Simulation summary

Crystal & Space group & Case & Functional & Remark & Result \\
\hline
4H-SiC & P63mc & Ru on Si's site, 4H polytype, hexagonal (h) Si site, charge +1, 1 unpaired electron, no free-carrier scattering, averaged over directions & r2SCAN + T-matrix and Boltzmann transport & this method missed its lab check on dopants that give free carriers; the defect's scattering is probably a little low; leaves out scattering by the defect's spin or reorientation; rough, as its electronic state depends on the k-points; sensitive to a small gap between the defect's levels & phononic thermal conductivity at 300 K with 1 × 10¹⁷ defects per cubic centimeter 424 W/(m·K); phonon heat conductivity for 1 × 10¹⁸ defects per cubic centimetre at 300 K 396 W/(m·K); κ_L at 300 K with 1 × 10¹⁹ defects/cm³ 306 W/(m·K); lattice thermal conductivity (LTC) with 1 × 10^20 defects/cm^3 at T = 300 K 166 W/(m·K) \\
indium gallium zinc oxide & R3m & Sb atom occupying a Zn lattice site (Sb(Zn)), ordered approximant, q = +2 defect with 1 unpaired e⁻, 1E20 defects/cc, free-carrier scattering not included & r2SCAN + T-matrix and Boltzmann transport & this method missed its lab check on dopants that give free carriers; the defect's scattering is probably a little low; leaves out scattering by the defect's spin or reorientation; the real, disordered material conducts heat much less well & lattice thermal conductivity perpendicular to the c axis at 300 K 14.1 W/(m·K); κ_L ∥ c at 300 K 9.19 W/(m·K) \\